DFT results

Task: estimate the vdW-DF-cx result for Zn substituting for Ag in Ca2Ag2Al3 (C2/m) (1 in 12).
Answer: density of states within about 0.4 eV of the Fermi level 0.484 states/eV per atom

Q: What does HSE06 give for ZrTiPd2 (P4/mmm)?
A: The computed band gap is 0.00 eV.

Task: estimate the PBEsol result for the (110) surface of TbPtSb (F-43m) (4.6 Å film).
Answer: work function 3.43 eV

Q: What does LDA give for a (110) slab of AgHS (Ama2) (10.8 Å thick film)?
A: The ionization energy is 5.43 eV.

Q: What does HSE06 give for BaMgAg2In (I-4m2)?
A: The computed band gap is 0.00 eV.

Task: estimate the WC result for Mn2AuN (R-3m).
Answer: density of states within about 0.2 eV of the Fermi level 0.537 states/eV per atom, mean Fermi velocity 3.080 10⁵ m/s, spin polarisation near the Fermi level -45.52 % and largest spin moment on one atom 2.310 μB

Q: What does HSE06 give for a (010)-oriented slab of ZrRuIn (film thickness ca. 12 Å, Miller indices {001} in the underlying tetragonal lattice, Zn substitution at the outermost In positions)?
A: The computed band gap is 0.00 eV.

Task: estimate the SOGGA11 result for SrPdIn2Ga2 (Cmc2_1).
Answer: volume 24.0 Å³ per atom

Q: What does PBEsol give for a (100) slab of CuIn2AsTe2 (I-4m2) (6.5 Å thick film)?
A: The surface energy is 0.50 J/m².

Q: What does N12 give for PtIn2 (Fm-3m)?
A: The density of states within about 0.4 eV of the Fermi level is 0.417 states/eV per atom.

Q: What does r2SCAN give for a neutral H interstitial defect in CdIn2GeO6 (R3) (40 atoms/cell)?
A: The largest shift of a host atom is 0.199 Å.

Q: What does MACE-MPA-0 (machine-learned potential) give for Co3NiCu3 (R3m)?
A: The elastic constant C44 is 61.32 GPa, the Poisson's ratio (Hill average) is 0.305, the longitudinal speed of sound in a polycrystal is 5.518 km/s, the transverse speed of sound in a polycrystal is 2.923 km/s and the elastic Debye temperature is 433.2 K.